DFT results

Calculations on HfNi4Li [#216] with DFT (LDA) yield a D(E) averaged from about 0.2 eV below to about 0.2 eV above EF of 0.832 states/eV per atom.
With MS-B86bl, we obtain for MgSnBi2 [#123] a D(E) averaged from about 0.2 eV below to about 0.2 eV above EF of 0.511 states/eV per atom and a mean Fermi speed of 9.449 10⁵ m/s.
Calculations on HfAg4Zn [#216] with DFT (r2SCAN) yield a D(E) averaged from about 0.2 eV below to about 0.2 eV above EF of 0.278 states/eV per atom.
With hybrid DFT (HSE06), we obtain for Ru3CoAgAl4 [#42] (biaxial ε∥ = +1.2%, (001) plane) (remark: doubtful: the average over energy may be far from the value at the Fermi level itself, and can even change the other way) a D(E) averaged from about 0.2 eV below to about 0.2 eV above EF of 0.279 states/eV per atom.
Calculations on Fe2MnPt [#225] with DFT-PBEsol yield a D(E) averaged from about 0.2 eV below to about 0.2 eV above EF of 1.230 states/eV per atom, a mean Fermi speed of 2.354 10⁵ m/s, a spin polarisation near the Fermi level of -0.06 % and a maximum site-projected spin moment of 2.653 μ_B.
With DFT-PBEsol, we obtain for Ga2AsSb [R3m] (-1% biaxial strain in the (10-10) plane) a D(E) averaged from about 0.2 eV below to about 0.2 eV above EF of 0.032 states/eV per atom, a strain energy of 2.056 meV/atom and a ⟨σ∥⟩ (tension positive) of -1.212 GPa.
With v2-sregTM, we obtain for NbSnS2Se2 [#164] ((0001) plane strained biaxially by +1%, remaining dimensions unchanged) a D(E) averaged from about 0.2 eV below to about 0.2 eV above EF of 0.386 states/eV per atom.
With DFT-PBEsol, we obtain for FeCoNi4 [C2/m] a D(E) averaged from about 0.2 eV below to about 0.2 eV above EF of 0.893 states/eV per atom, a spin polarisation near the Fermi level of -62.81 % and a maximum site-projected spin moment of 2.657 μ_B.
With SOGGA, we obtain for Ni7Si [#225] (+1.2% axial strain in the [111] direction) a D(E) averaged from about 0.2 eV below to about 0.2 eV above EF of 1.299 states/eV per atom, a spin polarisation near the Fermi level of -60.42 %, a maximum site-projected spin moment of 0.523 μ_B, a strain energy of 1.567 meV/atom and a uniaxial stress (tension positive) of 4.218 GPa.
With DFT (LDA), we obtain for Ti3TaRu3Co [P4mm] a D(E) averaged from about 0.2 eV below to about 0.2 eV above EF of 0.708 states/eV per atom and a maximum site-projected spin moment of 0.000 μ_B.
Calculations on Nb4Ga3 [#191] with hybrid DFT (HSE06) yield a D(E) averaged from about 0.2 eV below to about 0.2 eV above EF of 0.482 states/eV per atom.
Calculations on La2Ni3ZnSb4 [P-4m2] (+1% uniaxial strain along [110], other dimensions held) with AM05 (remark: doubtful: the average over energy may be far from the value at the Fermi level itself, and can even change the other way) yield a D(E) averaged from about 0.2 eV below to about 0.2 eV above EF of 0.407 states/eV per atom.
With optB88-vdW, we obtain for W3Pt [#223] a D(E) averaged from about 0.2 eV below to about 0.2 eV above EF of 0.922 states/eV per atom.
Calculations on MnFe6 [#12] (uniaxial [010] strain of +3%, laterally clamped) with hybrid DFT (HSE06) (remark: not the ground state; doubtful: it relaxed to a cell whose proportions differ from the given one's by over 8%) yield a D(E) averaged from about 0.2 eV below to about 0.2 eV above EF of 0.412 states/eV per atom, a spin polarisation near the Fermi level of -47.46 %, a maximum site-projected spin moment of 4.001 μ_B, a strain energy of 11.04 meV/atom and a uniaxial stress (tension positive) of 8.313 GPa.
With OFR2, we obtain for Ta8Ge [I4/mmm] (on the lattice of Ta8Sn) a D(E) averaged from about 0.2 eV below to about 0.2 eV above EF of 0.964 states/eV per atom.
With DFT (LDA), we obtain for NiZn7 [#225] a D(E) averaged from about 0.2 eV below to about 0.2 eV above EF of 0.271 states/eV per atom.